Simulation summary

Task: estimate the r2SCAN result for the (211) facet of Si11As4 (space group F-43m) (remark: may be polar).
Answer: γ_surf 1.22 J/m^2

Task: estimate the r2SCAN result for GaCu3S4 (space group Amm2).
Answer: formation energy from the elements -0.52 eV atom⁻¹

Task: estimate the Boltzmann equation in PET-MAD, on a structure that the potential relaxed and DFT didn't result for LiInGe (space group F-43m) (temperature: 300).
Answer: coherence fraction κC/κL at 300 K (MLIP, BTE) 0.70 %, MLIP-BTE ratio of four-phonon to total scattering for heat-conducting modes at T = 300 K 9.4 %, mean free path above which phonons carry half of the heat at 300 K (Boltzmann transport, machine-learned potential) 78.3 nm, lattice contribution to the a-axis thermal conductivity at 300 K (MLFF + BTE) 8.50 W/(m·K), bb component of the lattice thermal conductivity tensor at 300 K (BTE with MLIP force constants) 8.50 W/(m·K) and c-axis lattice thermal conductivity at 300 K from the Boltzmann transport equation with a machine-learned potential 8.50 W/(m·K)

Q: What does r²SCAN+rVV10 give for DySr3O4 (space group C2/m) (remark: 4f moments left out)?
A: The magnetization M is 0.00 Bohr magnetons per atom.

Task: estimate the r2SCAN result for GaAlCl4 (space group Pnna).
Answer: cell volume per atom 27.7 A^3/atom

Q: What does r2SCAN give for the (10-12) facet of Ag4CaBa (space group P6/mmm)?
A: The γ_surf is 0.61 J/m^2.

Task: estimate the r2SCAN result for the (110) surface of YMnFe4 (space group F-43m).
Answer: γ_surf 1.65 J/m^2

Task: estimate the r2SCAN result for Ge2SiO6 (space group P4_2/mnm) (temperature: 300, grain: 20).
Answer: max. principal κL (300 K, BTE, r2SCAN) 42.00 W/(m·K), lattice contribution to the thermal conductivity at 300 K (directional average, single isotope per element, r2SCAN + BTE) 38.16 W/(m·K), 4-phonon to total scattering rate ratio for heat-carrying modes (phonon BTE, r2SCAN, 300 K) 1.9 %, Λ50 at 300 K (phonon BTE, r2SCAN) 89.6 nm, r2SCAN-BTE κl ∥ a at 300 K 33.65 W/(m·K) and b-axis lattice thermal conductivity at 300 K from the Boltzmann transport equation with r2SCAN 33.65 W/(m·K)

Q: What does r2SCAN give for Al4Zr7C10 (space group P-3m1) (spin-orbit: if heavy)?
A: The ρ(300 K) for 8 nm × 8 nm wire (r2SCAN, SOC-corrected where applicable) is 51.7 μΩ·cm.

Q: What does r2SCAN give for the (101) surface of LaB3O6 (space group C2)?
A: The γ_surf is 0.85 J/m^2.

Task: estimate the r²SCAN+U result for CrLi3F6 (space group P2_1/c).
Answer: ρ_calc 3.23 g/cc and decomposition energy (negative if stable) 20 meV atom⁻¹

Task: estimate the r2SCAN result for BeZr6Cl12 (space group R-3).
Answer: ρ_calc 3.33 g/cc, decomposition energy (negative if stable) -27 meV atom⁻¹ and cohesive energy 4.71 eV atom⁻¹